[AM05] Ba6SnGeO2 (Fm-3m) (remark: doubtful: the cell and its end members may not have kept one structure): excess enthalpy over a mechanical mixture of Pm-3m Ba3SnO and Pm-3m Ba3GeO = 2.393 meV atom⁻¹